DFT results

Calculations on tetragonal Hg2MgSe4Zn (P-42m) with HSEsol yield a volume per atom of 26.1 A^3/atom. Calculations on TaSi (Immm) with SevenNet-l3i5 (machine-learned potential) (remark: doubtful: it relaxed to a cell whose proportions differ from the given one's by over 8%) yield a volume per atom of 16.4 A^3/atom.